Computed values

| Formula | Symmetry | Method | Remark | Formation energy per atom [eV atom⁻¹] |
|---|---|---|---|---|
| scandium copper oxide (Sc3CuO6) | P-1 | PBEsol | - | -2.85 |
| copper zirconium nitride (CuZr3N4) | I4/mmm | r2SCAN | - | -1.41 |
| niobium molybdenum silicide (NbMoSi4) | P4/mmm | r2SCAN | - | -0.44 |
| Ba-La-Pt-Bi compound BaLaPt2Bi2 | P-3m1 | optPBE-vdW | - | -0.90 |
| Sr-La-Pd-In compound SrLaPdIn | F-43m | PET-MAD-S 1.6 (machine-learned potential) | - | -0.55 |
| lithium gallium tin oxide (LiGaSn2O6) | R3 | LDA | doubtful: it includes the strain energy of another functional's geometry | -2.10 |
| sodium magnesium antimonide (NaMgSb) | F-43m | LDA | - | -0.47 |
| Sc-Zr-Ag-Ga compound ScZrAg4Ga2 | P-6m2 | r2SCAN | - | -0.20 |
| hafnium titanium nitride (Hf2Ti3N4) | P-3m1 | SevenNet-0 (machine-learned potential) | - | -1.64 |
| Cd3Mg3Se5Te | P3m1 | MACE-MPA-0 (machine-learned potential) | - | -0.91 |
| Ba3SiO | Imma | BEEF-vdW | - | -1.28 |
| MgCdO2 | C2/c | OFR2 | - | -1.75 |
| calcium palladium zinc germanide (CaPdZnGe) | R3m | PBEsol | - | -0.53 |
| Rh-Pt-Mg compound RhPt2Mg3 | P4/mmm | PBEsol | - | -0.68 |
| CsScMnCl6 | P312 | HSE06 | - | -2.10 |
| Nb-Ir compound Nb3Ir | Pm-3n | PBEsol | - | -0.44 |